crystal, system, theory, remark, result
a C vacancy near the interface of Al2O3 on 4H-SiC(0001), "1.4 Å into the 4H-SiC from interface 1, the Si face, (0001), of 4H-SiC against Al2O3, at a site bonded to 4 Si, Fermi level at the VBM of 4H-SiC, against graphite", HISS, one site in one model; the defect moves or rebonds away from this site; not converged with the cell's size; not checked against measurements, "ΔEf, charge state +4 -1.13 eV; ΔEf, charge state +3 -0.52 eV"
adsorbate-free rutile TiO2(110), "reaction H2S → SH* + H* (dissociative adsorption), slab model with a 1.15 nm² lateral cell", RPBE//r2SCAN+rVV10, not checked against measurements; sensitive to the slab's thickness, "adsorption energy prior to reaction, negative for binding -0.12 eV; E_rxn (product vs. separated reactants) -0.22 eV"